First-principles data

DFT (r2SCAN) run on MgSrZn₁₀ in Pmmm finished: absorption of a small sphere in water (400 to 700 nm) = 10 μm²/μm³, absorption of a small sphere in water (700 to 1350 nm) = 3.6 μm²/μm³
DFT (r2SCAN) run on La₃Si₄ in Cmcm finished: absorption of a small sphere in water (400 to 700 nm) = 14 μm²/μm³, absorption of a small sphere in water (700 to 1350 nm) = 3.7 μm²/μm³
DFT (r2SCAN) run on BaLaPd₄ in F4̄3m finished: absorption of a small sphere in water (400 to 700 nm) = 13 μm²/μm³, absorption of a small sphere in water (700 to 1350 nm) = 5.1 μm²/μm³
DFT (r2SCAN) run on Ba₂O₆TiY in Fm3̄m finished: absorption of a small sphere in water (400 to 700 nm) = 1.6 μm²/μm³, absorption of a small sphere in water (700 to 1350 nm) = 2.8 μm²/μm³
DFT (r2SCAN) run on RhPt8Al2 in C2/m finished: absorption of a small sphere in water (400 to 700 nm) = 14 μm²/μm³, absorption of a small sphere in water (700 to 1350 nm) = 2.8 μm²/μm³
DFT (r2SCAN) run on CoMgRhSi in F4̄3m finished: absorption of a small sphere in water (400 to 700 nm) = 19 μm²/μm³, absorption of a small sphere in water (700 to 1350 nm) = 5.6 μm²/μm³
DFT (r2SCAN) run on AgAu5Zn6 in Immm finished: absorption of a small sphere in water (400 to 700 nm) = 17 μm²/μm³, absorption of a small sphere in water (700 to 1350 nm) = 1.3 μm²/μm³
r2SCAN+rVV10 run on GeSbTe₂Y₄ in P2/m finished: absorption of a small sphere in water (400 to 700 nm) = 13 μm²/μm³, absorption of a small sphere in water (700 to 1350 nm) = 4.7 μm²/μm³
DFT (r2SCAN) run on GeNi₅Sb in P4/mmm finished: absorption of a small sphere in water (400 to 700 nm) = 20 μm²/μm³, absorption of a small sphere in water (700 to 1350 nm) = 4.6 μm²/μm³
DFT (r2SCAN) run on Ca₂GaSn in P2₁/m finished: absorption of a small sphere in water (400 to 700 nm) = 14 μm²/μm³, absorption of a small sphere in water (700 to 1350 nm) = 5.3 μm²/μm³
DFT (r2SCAN) run on YPdZn2 in Cmcm finished: absorption of a small sphere in water (400 to 700 nm) = 22 μm²/μm³, absorption of a small sphere in water (700 to 1350 nm) = 4.4 μm²/μm³
DFT (r2SCAN) run on Ba₂InNi₄Sn in P3̄m1 finished: absorption of a small sphere in water (400 to 700 nm) = 27 μm²/μm³, absorption of a small sphere in water (700 to 1350 nm) = 8.1 μm²/μm³
DFT (r2SCAN) run on CaSi in Pnma finished: absorption of a small sphere in water (400 to 700 nm) = 12 μm²/μm³, absorption of a small sphere in water (700 to 1350 nm) = 5.5 μm²/μm³
DFT (r2SCAN) run on Ba3Pd4Ge2 in C2/m finished: absorption of a small sphere in water (400 to 700 nm) = 24 μm²/μm³, absorption of a small sphere in water (700 to 1350 nm) = 6.2 μm²/μm³
DFT (r2SCAN) run on In₃Sn₈Sr₃ in Immm finished: absorption of a small sphere in water (400 to 700 nm) = 12 μm²/μm³, absorption of a small sphere in water (700 to 1350 nm) = 3.3 μm²/μm³
DFT (r2SCAN) run on SrAg6Au6 in Immm finished: absorption of a small sphere in water (400 to 700 nm) = 35 μm²/μm³, absorption of a small sphere in water (700 to 1350 nm) = 3.1 μm²/μm³